First-principles data

Task: estimate the DFT-LDA result for Y substituting for Ti in B11 TiAg in P4/nmm (1 in 16).
Answer: density of states within about 0.4 eV of the Fermi energy 0.612 states/eV per atom

Q: What does DFT (PBEsol) give for Sc10Sb3As3 in P-62m?
A: The density of states within about 0.4 eV of the Fermi energy is 0.787 states/eV per atom.

Q: What does DFT (PBEsol) give for a nickel dopant on a palladium site in PdSbTi6 in Pm-3 (1 out of 4)?
A: The density of states within about 0.4 eV of the Fermi energy is 1.137 states/eV per atom.

Q: What does rVV10 give for Au3Cu2 in Fmmm?
A: The density of states within about 0.4 eV of the Fermi energy is 0.292 states/eV per atom.

Q: What does BEEF-vdW give for Lu3MgRh3Zn2 in Amm2?
A: The density of states within about 0.4 eV of the Fermi energy is 0.506 states/eV per atom.

Q: What does DFT (PBEsol) give for W substituting for Ti (next to 8 Al and 4 Ti) in Ti3AgAl4 in P2/m (8.33% W)?
A: The density of states within about 0.4 eV of the Fermi energy is 0.684 states/eV per atom.

Task: estimate the DFT (PBEsol) result for LaCu2AsP in Cmcm.
Answer: density of states within about 0.4 eV of the Fermi energy 0.358 states/eV per atom and mixing enthalpy with respect to I4/mmm LaCu2P2 and I4/mmm LaCu2As2 0.656 meV/atom

Task: estimate the r2SCAN meta-GGA result for the neutral iridium vacancy in Ir2LaO6 in P-31m (27-atom supercell).
Answer: density of states within about 0.4 eV of the Fermi energy 0.474 states/eV per atom, spin polarization near E_F 16.04 %, net spin magnetic moment per cell 5.944 Bohr magnetons and highest spin magnetic moment among all atomic sites 1.010 Bohr magnetons

Q: What does r2SCAN+rVV10 give for Ba2FeO9Sn2Sr in P3m1?
A: The density of states within about 0.4 eV of the Fermi energy is 0.096 states/eV per atom, the spin polarization near E_F is 95.91 % and the highest spin magnetic moment among all atomic sites is 3.443 Bohr magnetons.

Task: estimate the HISS result for As2NiSr in C2/c.
Answer: density of states within about 0.4 eV of the Fermi energy 0.281 states/eV per atom

Q: What does r2SCAN+SOC give for Al7Ta in Fm-3m?
A: The density of states within about 0.4 eV of the Fermi energy is 0.579 states/eV per atom.

Task: estimate the MGGAC result for a neutral Sn vacancy (site 3 of 4) in Sr3Cu2Sn7 in P2/m (24-atom cell).
Answer: density of states within about 0.4 eV of the Fermi energy 0.354 states/eV per atom

Task: estimate the r2SCAN+rVV10 result for the neutral aluminum vacancy (12-fold site) in Al3Co3NbTa in P4mm (32-atom supercell).
Answer: density of states within about 0.4 eV of the Fermi energy 0.646 states/eV per atom, spin polarization near E_F -4.13 %, net spin magnetic moment per cell 13.77 Bohr magnetons and highest spin magnetic moment among all atomic sites 1.534 Bohr magnetons

Q: What does r2SCAN meta-GGA give for a neutral silver antisite on the indium site (next to 3 Ag and 6 In) in Ag3Au3In2 in P3m1 (32-atom supercell)?
A: The density of states within about 0.4 eV of the Fermi energy is 0.291 states/eV per atom.

Task: estimate the HSE12s result for a lead dopant on an aluminum site (10-fold site) in Al8LaMn4 in C2/m (1 out of 16) (remark: not the ground state).
Answer: density of states within about 0.4 eV of the Fermi energy 0.344 states/eV per atom, spin polarization near E_F -24.55 %, net spin magnetic moment per cell 30.82 Bohr magnetons and highest spin magnetic moment among all atomic sites 4.267 Bohr magnetons

Task: estimate the vdW-DF3-opt2 result for HfV4Zr in F-43m.
Answer: density of states within about 0.4 eV of the Fermi energy 1.816 states/eV per atom

Q: What does r2SCAN meta-GGA give for a neutral scandium antisite on the magnesium site in MgPtSc in Pnma (24-atom supercell)?
A: The density of states within about 0.4 eV of the Fermi energy is 0.671 states/eV per atom.

Q: What does HSE06 hybrid DFT give for a neutral palladium self-interstitial in BaPdSn3 in I4mm (25-atom supercell)?
A: The density of states within about 0.4 eV of the Fermi energy is 0.282 states/eV per atom.

Task: estimate the r2SCAN meta-GGA result for a manganese dopant on a titanium site in As2TiZr in P63mc (1 out of 8).
Answer: density of states within about 0.4 eV of the Fermi energy 0.459 states/eV per atom, spin polarization near E_F 3.61 %, net spin magnetic moment per cell 4.306 Bohr magnetons and highest spin magnetic moment among all atomic sites 4.078 Bohr magnetons

Q: What does DFT (PBEsol) give for Co2GeSn in P21/c?
A: The density of states within about 0.4 eV of the Fermi energy is 0.887 states/eV per atom.

Q: What does HISS give for HfMo2N6Nb3 in P3m1?
A: The density of states within about 0.4 eV of the Fermi energy is 0.279 states/eV per atom.

Q: What does HISS give for Mg4Pd3 in R-3 (remark: doubtful)?
A: The density of states within about 0.4 eV of the Fermi energy is 0.313 states/eV per atom.

Q: What does MS-B86bl give for HfSeTe in Pm?
A: The density of states within about 0.4 eV of the Fermi energy is 0.166 states/eV per atom.

Task: estimate the DFT (PBEsol) result for the neutral aluminum vacancy (site 3 of 5) in AgAl7Ca2 in P4mm (40-atom supercell).
Answer: density of states within about 0.4 eV of the Fermi energy 0.307 states/eV per atom

Q: What does SCAN give for a zirconium dopant on a titanium site (next to 6 N) in C3N3Si2Ti8 in P-3m1 (12.5% Zr-doped)?
A: The density of states within about 0.4 eV of the Fermi energy is 0.302 states/eV per atom.

Task: estimate the vdW-DF-cx result for the neutral gold vacancy (next to 1 Au, 1 Cu and 6 Sn) in AuCuInSn3 in P3m1 (36-atom supercell).
Answer: density of states within about 0.4 eV of the Fermi energy 0.399 states/eV per atom

Task: estimate the HSE12s result for a zinc dopant on a gallium site in GaRh7 in Fm-3m (1 out of 4).
Answer: density of states within about 0.4 eV of the Fermi energy 0.653 states/eV per atom

Task: estimate the HISS result for the neutral nickel vacancy in Ni2Si6Ti in P-3m1 (36-atom supercell).
Answer: density of states within about 0.4 eV of the Fermi energy 0.266 states/eV per atom

Q: What does r2SCAN meta-GGA give for a neutral O vacancy in BaSr2AlO in Pmmm (30-atom cell)?
A: The density of states within about 0.4 eV of the Fermi energy is 0.728 states/eV per atom.

Task: estimate the r2SCAN+rVV10 result for Pt4SSe5Te2 in P3m1.
Answer: density of states within about 0.4 eV of the Fermi energy 0.289 states/eV per atom

Q: What does r2SCAN+SOC give for the neutral vanadium vacancy (site 1 of 7) in Pd3V13 in Amm2 (32-atom supercell)?
A: The density of states within about 0.4 eV of the Fermi energy is 1.070 states/eV per atom.

Q: What does DFT (PBEsol) give for Ru substituting for Os in OsSi in Pm-3m (1 in 16)?
A: The density of states within about 0.4 eV of the Fermi energy is 0.155 states/eV per atom.